Calculated properties

Co4In4Sn2BiSb (Pm) by DFT (PBEsol) => bulk modulus B0 99 GPa
GeS2 (Fdd2), (100) facet, film 9.2 angstroms in thickness by hybrid DFT (HSE06) => calculated E_gap 2.60 eV [measured: bulk GeS2 (phase not stated): band gap = 3.4 eV]
HfNi3Zn2 (P-3m1) by HSE12s => DOS within ~0.4 eV of EF 0.433 states/eV per atom
Th2N2S (P-3m1), (11-20) surface, 12.0 Å film by hybrid DFT (HSE06) => calculated direct gap Eg,dir 2.356 eV
Sr3Mg2In9 (C2/m), neutral boron at an interstitial site (B_i), 28-atom simulation cell by DFT (r2SCAN) => DOS within ~0.4 eV of EF 0.328 states/eV per atom
TiAg2Al9 (P4/mmm), neutral missing aluminum atom (v_Al) (site 1 of 4), 48-atom simulation cell by hybrid DFT (HSE06) => DOS within ~0.4 eV of EF 0.320 states/eV per atom
Hf3Ge3N8 (C2), aluminum atom occupying a germanium lattice site (Al_Ge) (site 1 of 2), 1 of 6 replaced by DD-RSH-CAM => calculated energy gap between occupied and unoccupied states 0.000 eV, cell spin magnetic moment 1 Bohr magnetons, maximum spin magnetic moment on a single atom 0.265 Bohr magnetons
Sc2Ti2BiSb (I4mm), Si substituting for Sb, 1 in 5 by hybrid DFT (HSE06) => DOS within ~0.4 eV of EF 0.829 states/eV per atom
CaMgAsO4F (C2/c), antimony atom occupying an arsenic lattice site (Sb_As), 1 of 4 replaced by TASK => calculated largest gap near EF 5.409 eV, calculated energy gap between occupied and unoccupied states 5.409 eV
HfZrPt2AlBi (I-4) by DFT (r2SCAN) => ρ_calc 11.67 g/cc, mean NN distance 2.670 Å, lattice parameter a 6.347 Å, unit-cell edge length c 12.66 Å, average distance from Zr to its 10 nearest neighbors 3.006 Å, average distance from Hf to its 10 nearest neighbors 2.997 Å
Y3Pd3Ag2 (P63/mcm), neutral Ag vacancy, 32-atom cell, from the pure elements by hybrid DFT (HSE06) (remark: doubtful: it includes the strain energy of another functional's geometry) => energy of formation 1.14 eV
Au2AgZn (R-3m), (11-20) facet, film 4.3 angstroms in thickness by DFT (PBEsol) (remark: doubtful) => DOS within ~0.2 eV of EF 0.491 states/eV per atom
InAlBSb3 (Imm2), neutral missing indium atom (v_In), 30-atom simulation cell by HISS => DOS within ~0.4 eV of EF 0.172 states/eV per atom
Mn5Ge3 (Im-3m) by DFT (PBEsol) => net magnetic moment μ 0.62 μB/atom [measured: Mn5Ge3 (D8_8, P63/mcm): saturation moment per atom = 1.56 μB (0 K)]
SrScCuSeTe2 (Cmcm) by DFT (PBEsol) => atomic volume 24.8 A^3/atom
CsI2Br (Pnma), (001) facet, film 14.5 angstroms in thickness by hybrid DFT (HSE06) => calculated E_gap 3.07 eV
Ti2NbFe (Cmmm) by PET-OMat-S (machine-learned potential) => bulk modulus B0 151 GPa
NiSn2 (Fm-3m), neutral interstitial tin (Sn_i), 24-atom simulation cell by DFT (r2SCAN) (remark: doubtful) => DOS within ~0.4 eV of EF 0.461 states/eV per atom
Zr2N2O (I4/mmm) by MACE-MPA-0 (machine-learned potential) => atomic volume 18.3 A^3/atom
ordered AuBr0.5I0.5 (P42cm), nanosheet, number of layers: 1 by r²SCAN+D3(BJ) => electron effective mass 1.34 m0
Ca2Cu4ZnGe3 (P-4m2), aluminum atom occupying a zinc lattice site (Al_Zn), 1 of 4 replaced by r²SCAN+D3(BJ) => DOS within ~0.4 eV of EF 0.364 states/eV per atom
Hf3Al2 (P42/mnm), (100) surface, 11.2 Å film by DFT (PBEsol) => WF 3.82 eV
RuNiSi (Pnma) by DFT (PBEsol) => bulk modulus B0 261 GPa
RbAgInCl6 (C2), (100) facet, film 13.8 angstroms in thickness by DFT (r2SCAN) => ionization potential (IP) 6.53 eV
SrLaPt2P2 (P-3m1), (11-20) facet, film 8.3 angstroms in thickness by DFT (PBEsol) => DOS within ~0.2 eV of EF 0.647 states/eV per atom
CaCuSn (P4/nmm) by DFT (r2SCAN) => lattice parameter a 4.485 Å, unit-cell edge length c 6.923 Å
BeLa3CrS7 (P63), neutral missing lanthanum atom (v_La), supercell size: 24 atoms, reference: pure elements by MACE-MPA-0 (machine-learned potential) (remark: not the ground state) => energy of formation 7.76 eV
FeNi3Ga12 (Amm2) by DFT (LDA) (remark: doubtful: it includes the strain energy of another functional's geometry) => ΔEf -0.26 eV per atom
Rh3BSn (I4/mcm) by DFT (PBEsol) => DOS within ~0.2 eV of EF 0.381 states/eV per atom, G_VRH 67.03 GPa, Young's modulus E in the Hill approximation 182.9 GPa, c11 321.7 GPa, c12 174.0 GPa, c13 171.0 GPa
Sr2Bi2O2Te3 (C2/m) by DFT (PBEsol) => calculated direct gap Eg,dir 1.163 eV
YPd2Zn4 (P42/mnm) by hybrid DFT (HSE06) (remark: doubtful: it includes the strain energy of another functional's geometry) => ΔEf -0.64 eV per atom
CuH3NCl (I213), neutral missing hydrogen atom (v_H), 48-atom simulation cell by DFT (r2SCAN) => average outward breathing displacement of the defect's nearest neighbours 0.407 Å, maximum displacement of a host atom from its unrelaxed position 1.535 Å